DFT results

crystal & symmetry & case & method & DOS near EF (about ±0.4 eV) [states/eV per atom] \\
\hline
hexagonal SrNi3Si2 (strontium nickel silicide) & P63/mmc & neutral Ni vacancy (7-fold site), 36 atoms/cell & mBEEF & 0.449 \\